BaCaSbF7 [P21/c]; r2SCAN; Sb–F nearest-neighbor distance 2.02 Å; Ca–F nearest-neighbor distance 2.23 Å; Ba–F nearest-neighbor distance 2.61 Å
Hf2Ag3F14 [No. 2]; r2SCAN; Hf–F nearest-neighbor distance 1.94 Å; Ag–F nearest-neighbor distance 2.02 Å